DFT results

When SrCaMg(BO3)2 (space group Cm) is calculated with HSE06 hybrid DFT, the net magnetic moment is 0.00 μB/atom. When RuCd24Hg7Te32 (space group P-43m) is calculated with r²SCAN+rVV10, the net magnetic moment is 0.00 μB/atom.